Computed values

Calculations on the Mn-doped (10-12)[1-210] symmetric tilt GB in hcp Ru (areal solute density 1/0.69 nm⁻²) with DFT (PBEsol) (remark: the same calculation in r2SCAN missed its lab check) yield a segregation energy from a substitutional site in bulk Ru (negative if bound) (most stable site) of -0.53 eV.